At the HSEsol level, Mn₃CoSn₈ (space group #89) shows a volume per atom of 21 Å³ per atom. At the PBEsol level, ordered W₀.₅Mo₀.₅Pt (space group #25) shows a bulk modulus B of 317 GPa. At the HSE06 level, VAu₄ (space group #139) ((001) biaxial strain, ε = -3%) shows a calculated bandgap of 0.0 eV. According to r²SCAN+D3(BJ), GePTe₃ (space group #148) ((0001) biaxial strain, ε = +3%) (remark: doubtful: it relaxed to a cell whose proportions differ from the given one's by over 8%) has an E_strained − E_unstrained of 10.42 meV per atom and an avg. in-plane stress (+ = tension) of 1.657 GPa. At the SCAN+rVV10 level, wurtzite BeS shows a volume per atom of 14 Å³ per atom. According to r2SCAN, Ba₂Ca₂Sb₂O (space group #139) has a calculated density of 4.779 g/cm3, a mean nearest-neighbour (NN) spacing of 2.836 Å, a lattice constant a of 4.904 Å, a lattice constant c of 17.75 Å and an average Sb-site bond length (9 nearest neighbors) of 3.460 Å. According to optB88-vdW, ZnSnSb₂ (space group #122) ((110) biaxial strain, ε = +1.5%) has an E_strained − E_unstrained of 3.601 meV per atom and an avg. in-plane stress (+ = tension) of 1.212 GPa. At the r2SCAN level, double perovskite MgLa₂GeO₆ shows a lowest optical phonon frequency at Γ (imaginary shown as negative) of 42.44 cm^-1.